Calculated properties

Formula & System & Functional & Remark & Result \\
\hline
Zr-substituted Ruddlesden-Popper Sr$_{2}$TiO$_{4}$ (1 Zr on Ti sites per 4 f.u.) & stress-free, space group P4/m, the ideal Ruddlesden-Popper cell's axes a ≤ b, single domain at 0 K and fixed strain & DFT (LDA) & the same calculation in r2SCAN+rVV10 missed its lab check & permittivity between fields of ±1 MV/cm (along b) 73.7; polarization induced by 1 MV/cm (along b) 6.44 μC/cm²; energy density stored at 1 MV/cm (along b) 3.07 J/cm³ \\
RP Ca$_{2}$ZrO$_{4}$ & (001) film at +2% biaxial strain, space group Pbca, the ideal Ruddlesden-Popper cell's axes a ≤ b, single domain at 0 K and fixed strain & DFT (LDA) & not checked against measurements & permittivity between fields of ±1 MV/cm (normal to the film) 14.0; polarization induced by 1 MV/cm (normal to the film) 1.15 μC/cm²; energy density stored at 1 MV/cm (normal to the film) 0.57 J/cm³ \\
RP Sr$_{2}$ZrO$_{4}$ & (001) film at -2% biaxial strain, space group Pbca, the ideal Ruddlesden-Popper cell's axes a ≤ b, single domain at 0 K and fixed strain & DFT (LDA) & not checked against measurements & permittivity between fields of ±1 MV/cm (normal to the film) 14.2; polarization induced by 1 MV/cm (normal to the film) 1.17 μC/cm²; energy density stored at 1 MV/cm (normal to the film) 0.59 J/cm³ \\
SrHfO$_{3}$ perovskite with 2 Al on Hf sites and 1 oxygen vacancy per 8 f.u. & lowest arrangement found, stress-free, space group Amm2, pseudocubic axes a ≤ b ≤ c, single domain at 0 K and fixed strain & r2SCAN+rVV10 with PBEsol's Born charges and ε∞ & not checked against measurements & permittivity between fields of ±1 MV/cm (along c) 27.6; polarization induced by 1 MV/cm (along c) 2.36 μC/cm²; energy density stored at 1 MV/cm (along c) 1.18 J/cm³ \\
rutile polymorph of TiO$_{2}$ & (100) film clamped to the lattice of RhO2, space group Pnn2, the ideal rutile cell's axes, single domain at 0 K and fixed strain & DFT-PBEsol & the same calculation in r2SCAN+rVV10 missed its lab check; the cell is polar, so this may be a frozen ferroelectric's response; undoped rutile TiO2 comes out much too soft & permittivity between fields of ±1 MV/cm (normal to the film) 116; polarization induced by 1 MV/cm (normal to the film) 10.23 μC/cm²; energy density stored at 1 MV/cm (normal to the film) 5.18 J/cm³ \\
perovskite SrTiO3 with 1 Ba for Sr in 4 formula units & (110) film at -2% biaxial strain, space group Pmm2, pseudocubic axes a ≤ b, single domain at 0 K and fixed strain & DFT (LDA) & the same calculation in r2SCAN+rVV10 missed its lab check; functionals disagree on how polar it is; for one orientation of the dopants; seems to include a switch that may be irreversible; the cell is polar, so this may be a frozen ferroelectric's response; omits the quantum motion that keeps real SrTiO3 non-polar & permittivity between fields of ±1 MV/cm (normal to the film) 271; polarization induced by 1 MV/cm (normal to the film, in the stiffer sense) 13.55 μC/cm²; energy density stored at 1 MV/cm (normal to the film, in the stiffer sense) 5.28 J/cm³ \\
Sn-doped rutile TiO$_{2}$ (6 Sn replacing Ti in 8 formula units) & single-domain Cm phase at 0 K, one quasirandom cell, lattice parameters fixed at their stress-free values, ideal rutile frame with a ≤ b & r2SCAN+rVV10 with PBEsol's Born charges and ε∞ & this method missed its lab check; functionals disagree on whether it's polar; seems to include a switch that may be irreversible; the cell is polar, so this may be a frozen ferroelectric's response; undoped rutile TiO2 comes out much too soft & permittivity between fields of ±1 MV/cm (along b) 71.4; polarization induced by 1 MV/cm (along b, in the stiffer sense) 3.41 μC/cm²; energy density stored at 1 MV/cm (along b, in the stiffer sense) 1.48 J/cm³; polarization induced by 1 MV/cm (along b, in the softer sense) 9.05 μC/cm²; energy density stored at 1 MV/cm (along b, in the softer sense) 1.63 J/cm³ \\
Hf-doped rutile TiO$_{2}$ (3 Hf replacing Ti in 8 formula units) & one quasi-random cell, stress-free, space group Imm2, the ideal rutile cell's axes a ≤ b, single domain at 0 K and fixed strain & DFT-PBEsol & the same calculation in r2SCAN+rVV10 missed its lab check; the cell is polar, so this may be a frozen ferroelectric's response; undoped rutile TiO2 comes out much too soft & permittivity between fields of ±1 MV/cm (along c) 85.3; polarization induced by 1 MV/cm (along c) 7.46 μC/cm²; energy density stored at 1 MV/cm (along c) 3.72 J/cm³ \\
RP Sr$_{4}$Ti$_{3}$O$_{10}$ & (001) film at -3% biaxial strain, space group Cmce, the ideal Ruddlesden-Popper cell's axes a ≤ b, single domain at 0 K and fixed strain & DFT (LDA) & the same calculation in r2SCAN+rVV10 missed its lab check; the Ruddlesden-Popper cell can't hold tilts that may lower it & permittivity between fields of ±1 MV/cm (normal to the film) 53.8; polarization induced by 1 MV/cm (normal to the film) 4.68 μC/cm²; energy density stored at 1 MV/cm (normal to the film) 2.32 J/cm³ \\
perovskite CaTiO3 with 1 Ga for Ti and 1 Nb for Ti in 8 formula units & lowest arrangement found, stress-free, space group P1, pseudocubic axes a ≤ b ≤ c, single domain at 0 K and fixed strain & r2SCAN+rVV10 with PBEsol's Born charges and ε∞ & this method missed its lab check; functionals disagree on how polar it is; the cell is polar, so this may be a frozen ferroelectric's response; r2SCAN+rVV10 overestimates undoped CaTiO3's permittivity & permittivity between fields of ±1 MV/cm (along b) 149; polarization induced by 1 MV/cm (along b, in the stiffer sense) 11.80 μC/cm²; energy density stored at 1 MV/cm (along b, in the stiffer sense) 4.47 J/cm³; polarization induced by 1 MV/cm (along b, in the softer sense) 14.38 μC/cm²; energy density stored at 1 MV/cm (along b, in the softer sense) 4.85 J/cm³ \\
anatase-structured SnO$_{2}$ & stress-free, space group I41/amd, the ideal anatase cell's axes a ≤ b, single domain at 0 K and fixed strain & DFT (LDA) & the same calculation in r2SCAN+rVV10 missed its lab check & permittivity between fields of ±1 MV/cm (along b) 9.78; polarization induced by 1 MV/cm (along b) 0.78 μC/cm²; energy density stored at 1 MV/cm (along b) 0.39 J/cm³ \\
perovskite SrTiO3 & (001) film at +3% biaxial strain, space group Ima2, pseudocubic axes a ≤ b, single domain at 0 K and fixed strain & r2SCAN+rVV10 with PBEsol's Born charges and ε∞ & this method missed its lab check; the cell is polar, so this may be a frozen ferroelectric's response; omits the quantum motion that keeps real SrTiO3 non-polar & permittivity between fields of ±1 MV/cm (normal to the film) 63.0; polarization induced by 1 MV/cm (normal to the film) 5.49 μC/cm²; energy density stored at 1 MV/cm (normal to the film) 2.73 J/cm³ \\
TiO$_{2}$ in the anatase structure with Ti-site substitution of 1 Si per 8 f.u. & stress-free, space group P-42m, the ideal anatase cell's axes a ≤ b, single domain at 0 K and fixed strain & DFT-PBEsol & the same calculation in r2SCAN+rVV10 missed its lab check & permittivity between fields of ±1 MV/cm (along b) 45.5; polarization induced by 1 MV/cm (along b) 3.94 μC/cm²; energy density stored at 1 MV/cm (along b) 1.96 J/cm³ \\
perovskite cell of 4 SrTiO$_{3}$ units with co-substitution of 1 Sr by La and 1 Ti by Al & lowest-energy ordering identified, epitaxial (001) film strained biaxially by +2%, P1, axes a$_{pc}$ ≤ b$_{pc}$, single-domain state at T = 0 K, strain held fixed & DFT-PBEsol & the same calculation in r2SCAN+rVV10 missed its lab check; functionals disagree on how polar it is; for one orientation of the dopants; the cell is polar, so this may be a frozen ferroelectric's response; omits the quantum motion that keeps real SrTiO3 non-polar & permittivity between fields of ±1 MV/cm (normal to the film) 55.2; polarization induced by 1 MV/cm (normal to the film, in the stiffer sense) 4.73 μC/cm²; energy density stored at 1 MV/cm (normal to the film, in the stiffer sense) 2.35 J/cm³ \\
4-formula-unit SrTiO$_{3}$ perovskite supercell with 1 Ba substituted for Sr & (110) film clamped to the lattice of SrRuO3, space group Pm, pseudocubic axes a ≤ b, single domain at 0 K and fixed strain & r2SCAN+rVV10 with PBEsol's Born charges and ε∞ & this method missed its lab check; functionals give different space groups; for one orientation of the dopants; seems to include a switch that may be irreversible; the cell is polar, so this may be a frozen ferroelectric's response; omits the quantum motion that keeps real SrTiO3 non-polar & permittivity between fields of ±1 MV/cm (normal to the film) 318; polarization induced by 1 MV/cm (normal to the film, in the stiffer sense) 7.46 μC/cm²; energy density stored at 1 MV/cm (normal to the film, in the stiffer sense) 3.29 J/cm³ \\
perovskite SrTiO3 with 2 La for Sr and 2 Al for Ti in 8 formula units & one quasi-random cell, stress-free, space group Amm2, pseudocubic axes a ≤ b ≤ c, single domain at 0 K and fixed strain & r2SCAN+rVV10 with PBEsol's Born charges and ε∞ & this method missed its lab check; functionals disagree on whether it's polar; omits the quantum motion that keeps real SrTiO3 non-polar & permittivity between fields of ±1 MV/cm (along a) 125; polarization induced by 1 MV/cm (along a) 11.01 μC/cm²; energy density stored at 1 MV/cm (along a) 4.00 J/cm³ \\